Calculated properties

At the HSEsol level, a free-standing 2D crystal of PtSeTe (two layers, parallel, Te over Se) shows a theoretical bandgap energy of 0.71 eV.

According to optB88-vdW, HfMoCN in P3m1 (1 + 1 superlattice) has a theoretical bandgap energy of 0.00 eV.

At the MS2 level, CdSiN2 in P3m1 shows a theoretical bandgap energy of 0.00 eV.

At the HSE06 level, a sheet of Bi2Se3 (two layers, parallel, Se over a deeper Se) shows a theoretical bandgap energy of 0.92 eV.

According to PBE+D3(BJ), a free-standing 2D crystal of WS2 (tungsten disulfide) (two layers, turned 180°, S over S) has a theoretical bandgap energy of 1.66 eV.

According to PBE0@PBE, Cd2SeSO8 in C2/m (2 + 2 superlattice) has a theoretical bandgap energy of 4.55 eV.

At the rev-vdW-DF2 level, a free-standing 2D crystal of CdCl2 (cadmium chloride) (two layers, parallel, Cl over Cl) shows a theoretical bandgap energy of 3.61 eV.

According to r2SCAN, RuPd in R-3m (1 + 1 superlattice) has a theoretical bandgap energy of 0.00 eV.